Calculated properties

At the HSE12 level, zinc tungstate (P2/c) ((010) in-plane biaxial strain of +2%) shows a computed bandgap of 4.95 eV.
According to PBEsol, Ni2 Sb1 Ti1 (Fm-3m) has a ρ_calc of 8.617 g/cm³, a mean nearest-neighbour (NN) spacing of 2.619 Å, an a of 6.048 Å and an average distance from the Ti site to its 8 nearest neighbors of 2.619 Å.
According to MACE-MPA-0 (machine-learned potential), Cr1 N6 Nb3 Zr2 (P3m1) (remark: without LO-TO splitting) has a highest-frequency Γ mode without LO–TO splitting of 490 cm-1.
At the PBEsol level, Ru3ZnSi2 (P4/mmm) shows a cell volume per atom of 12.6 Å³ per atom.
At the TASK level, Bi2 O6 U1 (P-3m1) ((0001) in-plane biaxial strain of +0.5%) shows a computed minimum direct band gap of 2.205 eV.
At the HSE06 level, Ba2 H2 Se1 (I4/mmm) (-1.6% [100] uniaxial strain) shows a lattice parameter c of 13.89 Å, a ρ_calc of 4.935 g/cm³, a mean nearest-neighbour (NN) spacing of 2.792 Å, a minimum first-shell coordination distance d_min of Ba of 2.621 Å, a maximum first-shell Ba–neighbour separation r_max of 2.634 Å and an avg. transverse strain εT of 0.298 %.
According to r2SCAN+rVV10, Ca1 Ni1 Si2 (P63/mmc) has a cell volume per atom of 17.1 Å³ per atom.
According to GAM, In1 Zr7 (Cmmm) (at 3 GPa) has a density of states within about 0.2 eV of the Fermi energy of 1.214 states/eV per atom.
At the PBEsol level, ordered Hg0.5Zn0.5Te (P63mc) shows a bulk modulus of 44 GPa.
According to LDA, Co1 Pt1 (P4/nmm) has an enthalpy of formation of -0.02 eV/atom. Experiment gives Co1 Pt1 (P4/mmm) a formation enthalpy of -26.8 kJ/mol (ordered).
According to r2SCAN, Al1 Fe3 Pt12 (P4/mmm) (remark: not the ground state) has an enthalpy of formation of -0.40 eV/atom.
At the r2SCAN level, Ce1 Pt2 Zn3 (P6/mmm) shows a magnetization M of 0.18 Bohr magnetons per atom.
According to MACE-MPA-0 (machine-learned potential), Br3 Co1 Cs1 (P63/mmc) (remark: without LO-TO splitting) has a highest-frequency Γ mode without LO–TO splitting of 184 cm-1.
At the PBEsol level, C3 Nb4 P1 (R-3m) shows a bulk modulus of 267 GPa.
At the PET-OMat-S (machine-learned potential) level, Br5 Fe1 Rb2 (I4mm) (remark: not the ground state) shows a bulk modulus of 9 GPa.
According to HSE06, B1 Cd1 H5 (C2/c) ((001) in-plane biaxial strain of -0.5%) has a maximum first-shell Cd–neighbour separation r_max of 1.836 Å.
According to SevenNet-0 (machine-learned potential), Bi1 Pd6 Ta1 (P4/mmm) has a Voigt–Reuss–Hill shear modulus of 31.38 GPa, a Hill-averaged Young's modulus of 87.29 GPa, an elastic stiffness constant C11 of 183.1 GPa, an elastic stiffness constant C12 of 132.2 GPa, an elastic stiffness constant C13 of 109.0 GPa and an elastic stiffness constant C33 of 149.0 GPa.
At the rev-vdW-DF2 level, Mo1 Se3 Te3 W2 (P3m1) shows a density of states within about 0.2 eV of the Fermi energy of 0.364 states/eV per atom.
According to mBEEF, UCdO4 (R-3m) (+1.5% biaxial strain in the (0001) plane) (remark: doubtful) has an effective mass of electrons of 3.70 m0.
At the HSE06 level, MgCd6S7 (R3m) shows a cell volume per atom of 25.1 Å³ per atom.
According to PET-OMat-S+D3(BJ) (machine-learned potential), Cu2 Hg1 S1 Se3 Sn1 (Cm) (-1% [001] uniaxial strain) has a cell volume per atom of 23.4 Å³ per atom.
At the r2SCAN level, lithium orthoantimonate (I4/mmm) (with the lattice vectors of Li3UO4) shows a computed bandgap of 2.02 eV.
According to r2SCAN, Co4 Cu1 Ru2 (R3m) has a magnetization M of 1.25 Bohr magnetons per atom.
According to LDA, ordered Nb0.5Ta0.5 (Cmmm) has a density of states within about 0.2 eV of the Fermi energy of 1.460 states/eV per atom and an average vF of 5.231 10⁵ m/s.
At the HSE06+D3 level, C5H4N2O3Se2 (P-1) (at 6 GPa) shows a computed bandgap of 2.58 eV.
At the PET-MAD-S 1.6 (machine-learned potential) level, C3 Ge5 Si7 Zr1 (R3m) shows a cell volume per atom of 17.7 Å³ per atom.
According to PBEsol, Ge1 Pt3 Y1 (P4mm) has a density of states within about 0.2 eV of the Fermi energy of 0.401 states/eV per atom, a Voigt–Reuss–Hill shear modulus of 53.05 GPa, a Hill-averaged Young's modulus of 140.9 GPa, an elastic stiffness constant C11 of 217.3 GPa, an elastic stiffness constant C12 of 106.4 GPa and an elastic stiffness constant C13 of 94.00 GPa.
According to SevenNet-l3i5 (machine-learned potential), Al1 Ca1 Pt2 (P4/mmm) (remark: without LO-TO splitting) has a highest-frequency Γ mode without LO–TO splitting of 285 cm-1.
According to r2SCAN, Cd2 O8 Pb3 (C2/m) has an effective mass of electrons of 0.18 m0.
According to TM, As2 Mg1 (Cmce) has a computed minimum direct band gap of 0.150 eV.
At the PBEsol+DMFT level, perovskite thallium manganese fluoride shows a largest local d moment surviving at long times in the paramagnet of 4.903 μB and a maximum short-time (τ = 0) d-shell moment of 4.913 μB.
According to HSE06, As5 Ga3 In3 P1 (R3) (ε = +1% along [0001], all other strain components zero) has a computed bandgap of 0.43 eV.